Computed values

Compound; Space group; Theory; Mean Bader charge on cadmium atoms [e]; Mean Bader charge on selenium atoms [e]; Mean Bader charge on sulfur atoms [e]
Cd4Se3S; Pmn21; r2SCAN+rVV10; 0.85; -0.82; -0.93